Formula, Space group, Case, Method, Remark, Result
zinc-blende GaAs, F-43m, "S on As's site next to interstitial H, charge 0", r2SCAN, -, "Bader charge of one Ga atom 0.9 Å from the defect center 0.73 e; As Bader charge (mean of 3 atoms, 2.6 Å from defect centre) -0.66 e; Ga Bader charge averaged over 3 atoms of the type with the lower signed value among 2 types 4.0 Å from the defect center 0.70 e; 3-atom average QTAIM charge for the higher-valued of 2 kinds of Ga site 4.0 Å from the defect centre 0.78 e; As Bader charge (mean of 3 atoms, 4.7 Å from defect centre) -0.65 e; Bader charge of one As atom 6.2 Å from the defect center -0.66 e"
bare In0.5Ga0.5As(110), -, "surface Ga atom (bonded to 3 As, and to O of the adsorbate; 0.6 Å below the adsorbate-free surface's top heavy atom) beside intact adsorbed MeOH, coverage 0.69 per nm²", r2SCAN on r2SCAN+rVV10 geometries, the alloy is an ordered stand-in, "Bader charge on Ga in the ground state 0.85 e; Bader charge on core-ionised Ga, counting the hole's positive charge 0.80 e"
wurtzite GaN, -, "gallium-site iridium (IrGa), charge +2, atom: Ga with 4 N at 1.92 to 2.02 Å, 3.2 Å from the defect", r2SCAN, -, ground-state Bader charge of Ga 1.61 e; Bader charge difference Δq of Ga (defective minus pristine crystal) 0.00 e
bare β-Ga2O3(010), -, "surface Ga atom (bonded to 3 O, and to Cl of the adsorbate; 0.2 Å below the adsorbate-free surface's top heavy atom) beside intact adsorbed HfCl4, coverage 0.73 per nm²", r2SCAN on r2SCAN+rVV10 geometries, "the surface is metastable, as it has a lower form; at best metastable, as a reacted form is lower; a bond of the surface opens", "Bader charge on Ga in the ground state 1.82 e; Bader charge on core-ionised Ga, counting the hole's positive charge 2.18 e"